Computed values

crystal & space group & case & theory & remark & work function [eV] \\
\hline
(111)-oriented Mn8 N1 surface & Fm$\bar{3}$m & 8.2 Å thick layer & DFT-PBEsol & doubtful & 5.19 \\